r²SCAN run on CaF2 (Fm-3m), Na on Ca's site next to interstitial H, in its lowest form at each charge (remark: not checked against measurements) finished: ΔV_rel (q = +1, EF = EV) = 6.2 Å^3, relaxation volume ΔV_rel of the +1 charge state, Fermi energy at the conduction band edge = 17.0 Å^3
r²SCAN run on diamond cubic Si (Fd-3m), Au on Si's site next to interstitial O, in its lowest form at each charge finished: ΔV_rel (q = -1, EF = EV) = 13.1 Å^3, relaxation volume ΔV_rel of the -1 charge state, Fermi energy at the conduction band edge = 15.9 Å^3, lowest (most negative or least positive) strain derivative of the formation energy among defect orientations, (001) biaxial tension, charge state -1, Fermi level at the valence band maximum = -137 meV/%, biaxial strain coefficient of the defect formation energy ((001) plane, tensile positive), highest value over all orientations, charge state -1, Fermi energy at the valence-band edge = -27 meV/%, rate of change of the formation energy with uniaxial-stress tensile strain along [110], q = -1, Fermi energy at the valence band edge, lowest value over orientations = -130 meV/%, strain coefficient of the formation energy (tension positive) for uniaxial loading along [110] with free lateral relaxation, most positive over orientations, charge -1, Fermi level at EV = 27 meV/%
r²SCAN run on wurtzite aluminum nitride, Zn-for-Al substitution complexed with a Ca-for-Al substitution, most favourable atomic arrangement for each defect charge (remark: not checked against measurements) finished: relaxation volume in charge state 0 = 15.1 Å^3, slope of the defect formation energy versus biaxial strain in the (001) plane (tensile positive) for charge state 0 = -367 meV/%, dE_f/dε for uniaxial stress ∥ [100] (ε > 0 in tension, q = 0, min. over orientations) = -135 meV/%, strain sensitivity of the defect formation energy under [100] uniaxial tensile stress, signed maximum over orientations (q = 0) = -129 meV/%
r²SCAN run on Ti3SiC2 (P63/mmc), interstitial O, another low site, O next to 3 Si and 2 Ti, 1.77 Å from the nearest ideal Si site (remark: rough, from a coarse k-mesh) finished: relaxation volume ΔV_rel = 4.5 Å^3
r²SCAN run on cubic Sc2O3 (Ia-3), Al on Sc's site next to a vacancy of Sc, in its lowest form at each charge (remark: not checked against measurements) finished: relaxation volume in charge state 0 = -5.0 Å^3
HSE run on α-Al2O3 (R-3c), C on Al's site next to Zn on Al's site, in its lowest form at each charge (remark: not checked against measurements) finished: relaxation volume in charge state 0 = 6.5 Å^3, slope of the defect formation energy versus biaxial strain in the (001) plane (tensile positive) for charge state 0 = -73 meV/%, dE_f/dε for uniaxial stress ∥ [100] (ε > 0 in tension, q = 0, min. over orientations) = -41 meV/%, strain sensitivity of the defect formation energy under [100] uniaxial tensile stress, signed maximum over orientations (q = 0) = -14 meV/%
r²SCAN run on zinc blende aluminum arsenide (F-43m), As vacancy complexed with a Te-for-As substitution, most favourable atomic arrangement for each defect charge (remark: the pair may not be bound; not checked against measurements) finished: ΔV_rel (q = +2, EF = EV) = 3.6 Å^3, relaxation volume ΔV_rel of the +2 charge state, Fermi energy at the conduction band edge = -2.7 Å^3, lowest (most negative or least positive) strain derivative of the formation energy among defect orientations, (001) biaxial tension, charge state +2, Fermi level at the valence band maximum = -37 meV/%, biaxial strain coefficient of the defect formation energy ((001) plane, tensile positive), highest value over all orientations, charge state +2, Fermi energy at the valence-band edge = 19 meV/%, rate of change of the formation energy with uniaxial-stress tensile strain along [110], q = +2, Fermi energy at the valence band edge, lowest value over orientations = -30 meV/%, strain coefficient of the formation energy (tension positive) for uniaxial loading along [110] with free lateral relaxation, most positive over orientations, charge +2, Fermi level at EV = 49 meV/%
GGA-PBEsol run on bcc Fe (Im-3m), Ni on Fe's site (remark: the same calculation in RPBE missed its lab check) finished: relaxation volume ΔV_rel = 1.2 Å^3, rate of change of formation energy with (110) in-plane biaxial tensile strain = -20 meV/%, strain derivative of the defect formation energy under uniaxial tension along [100] = -5 meV/%
r²SCAN run on trigonal tantalum hemicarbide (P-3m1), N interstitial migration, highest-energy transition state of (001) in-plane migration, N neighboring 3 Ta (remark: rough, from a coarse k-mesh) finished: relaxation volume ΔV_rel = 8.5 Å^3
r²SCAN run on rock salt magnesium oxide, Ti-for-Mg substitution complexed with a Sc-for-Mg substitution, most favourable atomic arrangement for each defect charge (remark: not checked against measurements) finished: ΔV_rel (q = +1, EF = EV) = 7.3 Å^3, relaxation volume ΔV_rel of the +1 charge state, Fermi energy at the conduction band edge = 17.1 Å^3
r²SCAN run on diamond-cubic germanium, Bi at a substitutional site, most favourable atomic arrangement for each defect charge finished: ΔV_rel (q = +1, EF = EV) = 18.0 Å^3, relaxation volume ΔV_rel of the +1 charge state, Fermi energy at the conduction band edge = 25.5 Å^3, formation energy shift per percent of tensile biaxial (001) strain, q = +1, at EF = EV = -105 meV/%, formation energy change per unit tensile strain under [110] uniaxial stress, q = +1, EF at the valence band maximum = -52 meV/%
DD-r2SCAN run on HfSiO4 (I41/amd), N on O's site next to interstitial H, in its lowest form at each charge (remark: not checked against measurements) finished: ΔV_rel (q = +2, EF = EV) = 4.3 Å^3, relaxation volume ΔV_rel of the +2 charge state, Fermi energy at the conduction band edge = 12.0 Å^3, formation energy shift per percent of tensile biaxial (001) strain, q = +2, at EF = EV = -45 meV/%, rate of change of the formation energy with uniaxial-stress tensile strain along [100], q = +2, Fermi energy at the valence band edge, lowest value over orientations = -48 meV/%, strain coefficient of the formation energy (tension positive) for uniaxial loading along [100] with free lateral relaxation, most positive over orientations, charge +2, Fermi level at EV = 5 meV/%
DD-r2SCAN run on wurtzite gallium nitride, S-for-N substitution complexed with a Li-for-Ga substitution, most favourable atomic arrangement for each defect charge (remark: not checked against measurements) finished: ΔV_rel (q = -1, EF = EV) = 10.8 Å^3, relaxation volume ΔV_rel of the -1 charge state, Fermi energy at the conduction band edge = 4.7 Å^3, formation energy shift per percent of tensile biaxial (001) strain, q = -1, at EF = EV = -180 meV/%, rate of change of the formation energy with uniaxial-stress tensile strain along [100], q = -1, Fermi energy at the valence band edge, lowest value over orientations = -67 meV/%, strain coefficient of the formation energy (tension positive) for uniaxial loading along [100] with free lateral relaxation, most positive over orientations, charge -1, Fermi level at EV = -57 meV/%
r²SCAN run on zinc blende gallium arsenide (F-43m), Mg-for-Ga substitution complexed with a Ga-on-As antisite defect, most favourable atomic arrangement for each defect charge finished: ΔV_rel (q = -1, EF = EV) = 10.7 Å^3, relaxation volume ΔV_rel of the -1 charge state, Fermi energy at the conduction band edge = -7.1 Å^3, formation energy shift per percent of tensile biaxial (001) strain, q = -1, at EF = EV = -55 meV/%, rate of change of the formation energy with uniaxial-stress tensile strain along [110], q = -1, Fermi energy at the valence band edge, lowest value over orientations = -65 meV/%, strain coefficient of the formation energy (tension positive) for uniaxial loading along [110] with free lateral relaxation, most positive over orientations, charge -1, Fermi level at EV = 10 meV/%
DD-r2SCAN run on wurtzite zinc oxide, Li at an interstitial site complexed with a N-for-O substitution, most favourable atomic arrangement for each defect charge (remark: not checked against measurements) finished: ΔV_rel (q = +1, EF = EV) = 7.3 Å^3, relaxation volume ΔV_rel of the +1 charge state, Fermi energy at the conduction band edge = 9.7 Å^3, formation energy shift per percent of tensile biaxial (001) strain, q = +1, at EF = EV = -124 meV/%, rate of change of the formation energy with uniaxial-stress tensile strain along [100], q = +1, Fermi energy at the valence band edge, lowest value over orientations = -35 meV/%, strain coefficient of the formation energy (tension positive) for uniaxial loading along [100] with free lateral relaxation, most positive over orientations, charge +1, Fermi level at EV = -34 meV/%
r²SCAN run on hexagonal lanthanum oxide, Zr-for-La substitution complexed with a Si-for-La substitution, most favourable atomic arrangement for each defect charge (remark: not checked against measurements) finished: ΔV_rel (q = +2, EF = EV) = -7.3 Å^3, relaxation volume ΔV_rel of the +2 charge state, Fermi energy at the conduction band edge = -6.7 Å^3, formation energy shift per percent of tensile biaxial (001) strain, q = +2, at EF = EV = 472 meV/%, rate of change of the formation energy with uniaxial-stress tensile strain along [100], q = +2, Fermi energy at the valence band edge, lowest value over orientations = 88 meV/%, strain coefficient of the formation energy (tension positive) for uniaxial loading along [100] with free lateral relaxation, most positive over orientations, charge +2, Fermi level at EV = 91 meV/%
r²SCAN run on monoclinic hafnium oxide, Cu at an interstitial site complexed with an In-for-Hf substitution, most favourable atomic arrangement for each defect charge (remark: not checked against measurements) finished: relaxation volume in charge state 0 = 8.4 Å^3, slope of the defect formation energy versus biaxial strain in the (001) plane (tensile positive) for charge state 0 = -150 meV/%, ∂E_form/∂ε for [100] uniaxial loading with free lateral relaxation, tensile strain positive, charge 0 = -58 meV/%
GGA-PBEsol run on 3C-silicon carbide, Ta at an interstitial site, in the lowest-energy configuration along its migration path (remark: not checked against measurements) finished: ΔV_rel (q = +4, EF = EV) = 17.3 Å^3, relaxation volume ΔV_rel of the +4 charge state, Fermi energy at the conduction band edge = 14.8 Å^3
HSE run on zinc blende indium phosphide (F-43m), P vacancy complexed with a S-for-P substitution, in the lowest-energy configuration along its migration path (remark: the pair may not be bound; the same calculation in r2SCAN missed its lab check) finished: ΔV_rel (q = +2, EF = EV) = -2.6 Å^3, relaxation volume ΔV_rel of the +2 charge state, Fermi energy at the conduction band edge = 25.8 Å^3
HSE run on bixbyite yttrium oxide, N-for-O substitution complexed with a N-for-O substitution, most favourable atomic arrangement for each defect charge (remark: not checked against measurements) finished: ΔV_rel (q = +2, EF = EV) = 6.8 Å^3, relaxation volume ΔV_rel of the +2 charge state, Fermi energy at the conduction band edge = 16.1 Å^3
HSE run on C (Fd-3m), Al on C's site next to S on C's site, in its lowest form at each charge finished: relaxation volume in charge state 0 = 17.9 Å^3, minimum dE_f/dε over defect orientations for biaxial tensile strain in the (001) plane, charge state 0 = -1079 meV/%, biaxial strain coefficient of the defect formation energy ((001) plane, tensile positive), highest value over all orientations, charge state 0 = -849 meV/%, dE_f/dε for uniaxial stress ∥ [110] (ε > 0 in tension, q = 0, min. over orientations) = -714 meV/%, strain sensitivity of the defect formation energy under [110] uniaxial tensile stress, signed maximum over orientations (q = 0) = -354 meV/%
r²SCAN run on tetragonal zirconium trialuminide (I4/mmm), Zr vacancy complexed with N at an interstitial site, D0₂₃ structure (remark: another form has nearly the same energy) finished: defect relaxation volume (200-site supercell) = -3.9 Å^3, separation between the defect atom and its nearest Al neighbour = 1.94 angstrom, offset of the N atom from the centre of the vacant lattice site = 1.91 angstrom, Bader net charge of the nitrogen atom forming the defect = -2.74 e
r²SCAN run on HZO (Pc), Y-for-Hf substitution complexed with a Sc-for-Hf substitution, chemically ordered alloy, most stable configuration at every charge state (remark: not checked against measurements) finished: relaxation volume in charge state 0 = 12.5 Å^3, slope of the defect formation energy versus biaxial strain in the (001) plane (tensile positive) for charge state 0 = -166 meV/%, ∂E_form/∂ε for [100] uniaxial loading with free lateral relaxation, tensile strain positive, charge 0 = -4 meV/%
r²SCAN run on α-quartz GeO2 (P3121), Y on Ge's site next to Y on Ge's site, in its lowest form at each charge (remark: depends on the cell's size; not checked against measurements) finished: relaxation volume in charge state 0 = 20.8 Å^3, slope of the defect formation energy versus biaxial strain in the (001) plane (tensile positive) for charge state 0 = -68 meV/%, dE_f/dε for uniaxial stress ∥ [100] (ε > 0 in tension, q = 0, min. over orientations) = -78 meV/%, strain sensitivity of the defect formation energy under [100] uniaxial tensile stress, signed maximum over orientations (q = 0) = 37 meV/%
r²SCAN run on Ta (P42/mnm), B migration by the interstitial mechanism, at the highest saddle for diffusion in three dimensions, B next to 5 Ta (remark: rough, from a coarse k-mesh) finished: relaxation volume ΔV_rel = 9.5 Å^3
HSE run on alpha-quartz SiO2 (P3221), Hf on Si's site next to interstitial Na, in its lowest form at each charge (remark: not checked against measurements) finished: ΔV_rel (q = +1, EF = EV) = 38.3 Å^3, relaxation volume ΔV_rel of the +1 charge state, Fermi energy at the conduction band edge = 55.1 Å^3, formation energy shift per percent of tensile biaxial (001) strain, q = +1, at EF = EV = -152 meV/%, rate of change of the formation energy with uniaxial-stress tensile strain along [100], q = +1, Fermi energy at the valence band edge, lowest value over orientations = -108 meV/%, strain coefficient of the formation energy (tension positive) for uniaxial loading along [100] with free lateral relaxation, most positive over orientations, charge +1, Fermi level at EV = -4 meV/%
HSE run on zircon-type ZrSiO₄, Zr vacancy complexed with a F-for-O substitution, most favourable atomic arrangement for each defect charge (remark: not checked against measurements) finished: ΔV_rel (q = -1, EF = EV) = 5.7 Å^3, relaxation volume ΔV_rel of the -1 charge state, Fermi energy at the conduction band edge = 1.2 Å^3, formation energy shift per percent of tensile biaxial (001) strain, q = -1, at EF = EV = -43 meV/%, rate of change of the formation energy with uniaxial-stress tensile strain along [100], q = -1, Fermi energy at the valence band edge, lowest value over orientations = -82 meV/%, strain coefficient of the formation energy (tension positive) for uniaxial loading along [100] with free lateral relaxation, most positive over orientations, charge -1, Fermi level at EV = 42 meV/%
r²SCAN run on rock salt tantalum carbide, C vacancy complexed with a B-for-C substitution, in the lowest-energy configuration along its migration path (remark: a rival form or path lies close; not checked against measurements) finished: relaxation volume ΔV_rel = 0.2 Å^3
r²SCAN run on cubic nickel disilicide (Fm-3m), added Co atom, on a Ni site, having kicked out the Ni atom (remark: the real crystal may never be dilute in its defects) finished: defect relaxation volume (192-site supercell) = 3.2 Å^3, separation between the defect atom and its nearest Si neighbour = 2.31 angstrom, Bader net charge of the cobalt atom forming the defect = -0.95 e
DD-r2SCAN run on zinc blende ZnSe, Zn vacancy complexed with an Al-for-Zn substitution, most favourable atomic arrangement for each defect charge (remark: not checked against measurements) finished: ΔV_rel (q = -1, EF = EV) = -11.8 Å^3, relaxation volume ΔV_rel of the -1 charge state, Fermi energy at the conduction band edge = -23.0 Å^3, lowest (most negative or least positive) strain derivative of the formation energy among defect orientations, (001) biaxial tension, charge state -1, Fermi level at the valence band maximum = 35 meV/%, biaxial strain coefficient of the defect formation energy ((001) plane, tensile positive), highest value over all orientations, charge state -1, Fermi energy at the valence-band edge = 43 meV/%, rate of change of the formation energy with uniaxial-stress tensile strain along [110], q = -1, Fermi energy at the valence band edge, lowest value over orientations = 15 meV/%, strain coefficient of the formation energy (tension positive) for uniaxial loading along [110] with free lateral relaxation, most positive over orientations, charge -1, Fermi level at EV = 22 meV/%
r²SCAN run on cubic boron nitride (F-43m), Si-for-B substitution complexed with an O-for-N substitution, most favourable atomic arrangement for each defect charge (remark: not checked against measurements) finished: relaxation volume in charge state 0 = 9.2 Å^3, minimum dE_f/dε over defect orientations for biaxial tensile strain in the (001) plane, charge state 0 = -470 meV/%, biaxial strain coefficient of the defect formation energy ((001) plane, tensile positive), highest value over all orientations, charge state 0 = -121 meV/%, dE_f/dε for uniaxial stress ∥ [110] (ε > 0 in tension, q = 0, min. over orientations) = -308 meV/%, strain sensitivity of the defect formation energy under [110] uniaxial tensile stress, signed maximum over orientations (q = 0) = 8 meV/%
r²SCAN run on orthorhombic zirconium disilicide (Cmcm), Si vacancy hopping, self-diffusion, cell setting c < a < b finished: ground-state relaxation volume = -5.0 Å^3, defect relaxation volume in the saddle-point configuration = -1.6 Å^3